Computed values

- cubic Sc2O3 [Ia-3], interstitial Ar: r2SCAN (remark: this charge state isn't settled) Bader charge on Ar for defect charge state q = -2 -0.05 e